| formula | space group | system | theory | remark | axial hyperfine parameter b of ⁹¹Zr (defined by A∥ = a + 2b) [MHz] |
|---|---|---|---|---|---|
| monoclinic zirconia | - | Zn at the Zr position (Zn_{Zr}), charge -1, spin 1/2, about C1 symmetry, nucleus: Zr with 7 O at 2.08 to 2.20 Å, 2.08 Å from the atom with the most spin | r²SCAN on HSE06 geometries | this charge is never the stable one; the isotropic part lacks core polarization; in a test radical the isotropic part was over 25% off the all-electron value | -0.45 |
| HZO | Pc | complex formed by C at the O position and Sr at the Hf position (C_{O}–Sr_{Hf}), polar orthorhombic phase, Hf and Zr in alternate (001) planes, charge -1, spin 1/2, on the O site with 2 Hf and 1 Zr at a mean 2.11 Å, about C1 symmetry, nucleus: Zr with 7 O at 2.05 to 2.30 Å, 3.55 Å from the atom with the most spin | PBEsol on HSE06 geometries | the isotropic part lacks core polarization | -1.53 |
| wurtzite aluminum nitride | P6₃mc | complex formed by Sc at the Al position and Zr at the Al position (Sc_{Al}–Zr_{Al}), charge 0, spin 1/2, about C1 symmetry, nucleus: Zr with 4 N at 2.04 to 2.12 Å, part of the defect and with the most spin | PBEsol on HSE06 geometries | hardly checked against measurements for such a metal; the orbital term is left out, and may be large; the isotropic part lacks core polarization | -24.2 |
| zircon (ZrSiO₄) | - | complex formed by Y at the Zr position and a vacancy on the O sublattice (Y_{Zr}–V_{O}), charge 0, spin 1/2, about Cs symmetry, nucleus: Zr with 8 O at 2.11 to 2.28 Å, 3.66 Å from the atom with the most spin | r²SCAN on HSE06 geometries | this charge is never the stable one; the isotropic part lacks core polarization; in a test radical the isotropic part was over 25% off the all-electron value | -2.32 |
| α-alumina | R3̄c | complex formed by Y at the Al position and Zr at the Al position (Y_{Al}–Zr_{Al}), charge -1, spin 1, about C1 symmetry, nucleus: Zr with 6 O at 2.09 to 2.22 Å, part of the defect and with the most spin | DFT-HSE06 | hardly checked against measurements for such a metal; the orbital term is left out, and may be large; the isotropic part lacks core polarization | -11.6 |